Within MACE-MPA-0 (machine-learned potential), Ba2OsGaO6 (Fm-3m) (remark: not the ground state) is found to have a wavenumber of the lowest-lying optical phonon at the Brillouin zone centre (negative if imaginary) of 121.0 1/cm.
beta-Si₃N₄ (under 15 GPa pressure) was studied in GFN1-xTB (tight binding), where its wavenumber of the lowest-lying optical phonon at the Brillouin zone centre (negative if imaginary) equals 126.1 1/cm.
hcp In (P63/mmc) was studied in rev-vdW-DF2, where its wavenumber of the lowest-lying optical phonon at the Brillouin zone centre (negative if imaginary) equals 47.52 1/cm.
Within DFT (LDA), Al2PAs (R3m) is found to have a wavenumber of the lowest-lying optical phonon at the Brillouin zone centre (negative if imaginary) of 62.45 1/cm, a one-third of the trace of the high-frequency dielectric tensor of 8.851, a directionally averaged long-wavelength refractive index of 2.975 and a linear birefringence (e-ray index minus o-ray index) of 0.000.
Within DFT (PBEsol), a nanosheet of Sb₂Te₃ is found to have a wavenumber of the lowest-lying optical phonon at the Brillouin zone centre (negative if imaginary) of 48.18 1/cm.
Within PW91, SnSrS₂ (Pmm2) is found to have a wavenumber of the lowest-lying optical phonon at the Brillouin zone centre (negative if imaginary) of -76.76 1/cm.
SiO2 (P6422) was studied in Vashishta (force field), where its wavenumber of the lowest-lying optical phonon at the Brillouin zone centre (negative if imaginary) equals -100.7 1/cm.
Within PET-OMat-S (machine-learned potential), Na3In (Fm-3m) is found to have a wavenumber of the lowest-lying optical phonon at the Brillouin zone centre (negative if imaginary) of 79.21 1/cm.
Within PBE+D3(BJ), ZrSe₂ (P-3m1) is found to have a wavenumber of the lowest-lying optical phonon at the Brillouin zone centre (negative if imaginary) of 100.6 1/cm.
Within SevenNet-0 (machine-learned potential), Ni₃Pt (Pm-3m) (with the lattice vectors of MnNi₃) is found to have a wavenumber of the lowest-lying optical phonon at the Brillouin zone centre (negative if imaginary) of 136.7 1/cm.
Within DFT (PBEsol), ordered Sn₀.₅GeSi₁.₅N₄ (Pm) (under 5 GPa pressure) is found to have a wavenumber of the lowest-lying optical phonon at the Brillouin zone centre (negative if imaginary) of 77.71 1/cm, a one-third of the trace of the high-frequency dielectric tensor of 5.014 and a directionally averaged long-wavelength refractive index of 2.239.
Ni4AgCuSn2 (P4/mmm) was studied in DFT (PBE), where its wavenumber of the lowest-lying optical phonon at the Brillouin zone centre (negative if imaginary) equals 66.71 1/cm.
Within DFT (PBEsol), ordered Ta₀.₅Nb₀.₅P (Imm2) (+1% strain along [100], no Poisson relaxation) (remark: doubtful: the k-mesh, or the interpolation on it, may be too coarse) is found to have a wavenumber of the lowest-lying optical phonon at the Brillouin zone centre (negative if imaginary) of 159.1 1/cm.
Y2GaInN4 (Cm) was studied in PET-OMAD-S+D3(BJ) (machine-learned potential), where its wavenumber of the lowest-lying optical phonon at the Brillouin zone centre (negative if imaginary) equals -150.3 1/cm.
wurtzite GaN (P6₃mc) was studied in DFT (r2SCAN), where its wavenumber of the lowest-lying optical phonon at the Brillouin zone centre (negative if imaginary) equals 142.5 1/cm and its one-third of the trace of the high-frequency dielectric tensor equals 5.422. When it is measured, the electronic permittivity is 5.35.
Within rev-vdW-DF2, hcp Re (P63/mmc) is found to have a wavenumber of the lowest-lying optical phonon at the Brillouin zone centre (negative if imaginary) of 85.82 1/cm.
Within DFT (PBE), alpha-KBH₄ (F-43m) is found to have a wavenumber of the lowest-lying optical phonon at the Brillouin zone centre (negative if imaginary) of 162.3 1/cm, a one-third of the trace of the high-frequency dielectric tensor of 2.296, a directionally averaged long-wavelength refractive index of 1.515 and a linear birefringence (e-ray index minus o-ray index) of 0.000. In the lab, it shows a refractive index of 1.494 (cubic, at 589 nm).
Within DFT (PBEsol), Bi₂Au₃ (P-3m1) is found to have a wavenumber of the lowest-lying optical phonon at the Brillouin zone centre (negative if imaginary) of 52.61 1/cm.
ordered Cd₀.₅Zn₀.₅O (P3m1) (ε_biax = +4.5% in the (0001) plane) was studied in PBE+D4, where its wavenumber of the lowest-lying optical phonon at the Brillouin zone centre (negative if imaginary) equals 72.22 1/cm.
Within DFT (PBEsol), ordered AlAs₀.₅Sb₀.₅ (P-4m2) is found to have a wavenumber of the lowest-lying optical phonon at the Brillouin zone centre (negative if imaginary) of 74.00 1/cm.
Within DFT (PBEsol), Al₃Mg (Cmmm) (ε_biax = -3% in the (001) plane) is found to have a wavenumber of the lowest-lying optical phonon at the Brillouin zone centre (negative if imaginary) of 137.6 1/cm.
Na₂O (Pn-3m) (with the lattice vectors of Ag₂O) was studied in PET-OMat-S (machine-learned potential), where its wavenumber of the lowest-lying optical phonon at the Brillouin zone centre (negative if imaginary) equals -117.4 1/cm.
Within DFT (PBE), zinc blende ZnS (F-43m) ((001) in-plane biaxial strain of -3.6%, no out-of-plane cell relaxation) is found to have a wavenumber of the lowest-lying optical phonon at the Brillouin zone centre (negative if imaginary) of 297.1 1/cm.
Within MACE-MPA-0 (machine-learned potential), PbHgRh₂Li₄ (R3m) is found to have a wavenumber of the lowest-lying optical phonon at the Brillouin zone centre (negative if imaginary) of 43.44 1/cm.